compound  system  method  remark  activation energy of the defect's diffusivity at charge +1, 100 to 400 °C [eV]  log10 of the diffusion pre-exponential factor D<sub>0</sub> in cm²/s, charge state +1, 100 to 400 °C
H interstitial in low-density amorphous InGaZnO<sub>4</sub> (5.24 g/cm³)  realization no. 5 of the 168-atom cell  HSE06 (relaxed in HSE06) + transition-state theory with r2SCAN prefactors  a learned potential made the glass; the activation energy is too high, to judge by measurements  1.01  -2.1